Calculated properties

Calculations on Nb5N4 [I4/mmm] with r2SCAN meta-GGA yield a cell volume per atom of 12 Å^3/atom.
With r2SCAN meta-GGA, we obtain for Heusler InFeCo2 [Fm-3m] a formation energy from the elements of 0.0 eV per atom.
With r²SCAN+rVV10, we obtain for Sn2GaSb [R-3m] a total magnetic moment per atom of 0.0 μB per atom.
Calculations on Ir2SrO5 [P4bm] with r2SCAN meta-GGA yield a total magnetic moment per atom of 0.2 μB per atom.
With r2SCAN meta-GGA, we obtain for Pd8CoTiSc2 [P4/mmm] a theoretical density of 9.58 g cm⁻³, an E_hull (compound itself excluded from the hull) of 9 meV per atom, a crystal binding energy relative to isolated atoms of 4.93 eV per atom and a DOS at the Fermi level of 0.27 per eV per atom.
Calculations on Mo2NaO4 [C2/c] with r²SCAN+U yield a stabilization energy of the best altermagnetic state over the best non-altermagnetic state of 0.0 meV per magnetic atom.
With DFT (PBEsol), we obtain for VTiAs2 [P21/m] a formation energy from the elements of -0.7 eV per atom.
Calculations on ZnMn2Sr2As2O2 [I4/mmm] with r²SCANh yield an energy gap at the r²SCANh level of 1.51 eV and a ΔE_g (smallest vertical gap minus band gap, r²SCANh) of 0.02 eV.
Calculations on TaCrO4F3 [Cc] with r2SCAN meta-GGA yield a cell volume per atom of 15 Å^3/atom.
Calculations on Rh3ScO6 [Pc] with r2SCAN meta-GGA yield a theoretical density of 7.24 g cm⁻³, an E_hull (compound itself excluded from the hull) of 19 meV per atom and a crystal binding energy relative to isolated atoms of 5.36 eV per atom.
With r2SCAN meta-GGA, we obtain for Al7C [P3] a formation energy from the elements of 0.0 eV per atom.
With r2SCAN meta-GGA, we obtain for W4Ta2Hf [P63/mmc] a total magnetic moment per atom of 0.0 μB per atom.